First-principles data

Nb2Ni3Si [R-3m], neutral vacant Nb site, cell size N_atoms = 24 by PBEsol → N(E) within ~0.4 eV of EF 1.024 states/eV per atom
TaPtSe2Te2 [P-3m1], neutral vacant Se site, cell size N_atoms = 24 by optB88-vdW → N(E) within ~0.4 eV of EF 0.487 states/eV per atom
Fe2Co3Pd3 [P3m1], Li dopant on a Pd site (next to 6 Co and 6 Pd), x_Li = 8.33% by HISS → N(E) within ~0.4 eV of EF 0.265 states/eV per atom, degree of spin polarisation around EF -34.31 %, net spin magnetization integrated over the cell 54.36 μ_B, largest local magnetic moment (spin contribution) 3.477 μ_B
Co2Pt2Ni3 [C2/m], neutral O interstitial, cell size N_atoms = 28 by PBEsol → N(E) within ~0.4 eV of EF 1.231 states/eV per atom, degree of spin polarisation around EF -48.96 %, net spin magnetization integrated over the cell 24.77 μ_B, largest local magnetic moment (spin contribution) 1.833 μ_B
Ca4AuZn [P4/mmm], neutral Au vacancy, 24-atom cell by HSE06 → N(E) within ~0.4 eV of EF 0.667 states/eV per atom
C15 NbCr2, Au dopant on a Nb site, sublattice concentration 1/8 by HISS → N(E) within ~0.4 eV of EF 0.520 states/eV per atom
Pt3TeS3Se2 [P3m1], P dopant on a S site (site 1 of 3), sublattice concentration 1/12 by r2SCAN+D3(BJ) → N(E) within ~0.4 eV of EF 0.168 states/eV per atom
Pt2ZnGa2 [P-3m1] by HSE06 → N(E) within ~0.4 eV of EF 0.264 states/eV per atom